We ran r²SCAN on tetragonal FeO$_2$Rb [P4$_1$2$_1$2, no. 92] and found that its density ρ is 4.20 g/cc and its E$_{coh}$ per atom is 4.56 eV atom⁻¹.
When rhombohedral F$_4$KMn [R$\bar{3}$, no. 148] is calculated with r²SCAN, the density ρ is 3.12 g/cc, the E$_{compound}$ − E$_{competing}$ phases is 28 meV/atom and the E$_{coh}$ per atom is 4.23 eV atom⁻¹.
When tetragonal K$_3$O$_2$Rb [P$\bar{4}$m2, no. 115] is calculated with r²SCAN, the V/N is 22.6 Å^3/atom.
We ran PBE on Cs2KTaS4 [I-42m] and found that its density ρ is 3.53 g/cc, its E$_{compound}$ − E$_{competing}$ phases is 53 meV/atom and its E$_{coh}$ per atom is 4.10 eV atom⁻¹.
When O3-LiO$_2$V is calculated with r²SCAN, the total magnetic moment per atom is 0.00 Bohr magnetons per atom.
We ran r²SCAN+rVV10 on Mn4As2Te [R-3m] and found that its ΔE$_f$ is -0.44 eV atom⁻¹.
We ran GLLB-SC on orthorhombic As$_6$Ca$_5$Ga$_2$ [Pbam, no. 55] and found that its calculated ΔE$_g$ (smallest vertical gap minus band gap, GLLB-SC) is 0.00 eV.
We ran r²SCANh on double perovskite Ca$_2$O$_6$SiTi and found that its ΔE$_f$ is -3.31 eV atom⁻¹.
When monoclinic BrCl$_6$Ga$_2$Li [Cc, no. 9] is calculated with r²SCAN+rVV10, the K$_0$ is 8 GPa.
We ran PBE on cubic perovskite CsCdF3 [Pm-3m] and found that its ΔE$_f$ is -2.44 eV atom⁻¹.
We ran r²SCAN+U on monoclinic CoO$_6$PbTe$_2$ [P2$_1$/c, no. 14] and found that its density ρ is 6.90 g/cc.
We ran r²SCAN on orthorhombic B$_4$CoY [Cmmm, no. 65] and found that its density ρ is 5.58 g/cc.